{"formula": "WCl5 adsorbed on α-cristobalite SiO2(101) with 2.4 OSiMe3 and 2.4 OH per nm²", "case": "coverage 0.61 per nm², intact", "xc": "r²SCAN+rVV10", "remark": "not checked against measurements; distant slab atoms move, so it may depend on the cell's size; one of several forms of this termination", "E_slab+ads − E_slab − E_ads,free [eV]": -0.89}
{"formula": "5-layer stack of MoS2 in AbA CaC BcB CaC AcA stacking", "case": "site letters run upward through the stack, cations lowercase and anions uppercase", "xc": "DFT-LDA", "remark": "not checked against measurements", "interplanar spacing across the van der Waals gap between layers 1 and 2 from the bottom [angstrom]": 2.894, "interplanar spacing across the van der Waals gap between layers 2 and 3 from the bottom [angstrom]": 2.898, "interplanar spacing across the van der Waals gap between layers 3 and 4 from the bottom [angstrom]": 2.899, "interplanar spacing across the van der Waals gap between layers 4 and 5 from the bottom [angstrom]": 2.925}
{"formula": "polar Pca2₁ HfO2 containing Sr on 3.12% of cation sites together with compensating O-site vacancies on 1.56% of O sites", "case": "(111) film, +1% biaxial strain, Hf31SrO63 SQS cell, homogeneous polarization switching via the tetragonal phase", "xc": "HSE06 on r²SCAN+rVV10 geometries", "remark": "not checked against measurements; the tetragonal structure is distorted", "polarization switching barrier [meV per formula unit]": 60.1}
{"formula": "4H-SiC", "case": "Pd substituting for C, 4H structure, h site of the C sublattice, defect charge +2, 1 × 10^20 defects per cm³, scattering by free carriers omitted, mean over directions", "xc": "PBEsol (partly with r²SCAN force constants) + T-matrix and Boltzmann transport", "remark": "the same calculation in r2SCAN missed its lab check on dopants that give free carriers; the defect's scattering is probably a little low; from a small supercell, whose images affect the defect strongly", "κ_lat at 300 K with the defect modeled as a pure force-constant perturbation [W/(m K)]": 181}